Simulation summary

Formula, Symmetry, System, Method, Remark, "Activation energy for V-vacancy-mediated diffusion at equilibrium under V-rich conditions, referenced to the most stable site [eV]", "Activation energy for V-vacancy-mediated diffusion at equilibrium under N-rich conditions, referenced to the most stable site [eV]"
V2N, P-31m, "Hf impurity, rich limits set by the pure elements or spontaneous vacancies, ignoring other compounds", optB86b-vdW on r2SCAN geometries, the same calculation in r2SCAN missed its lab check, 5.22, 3.57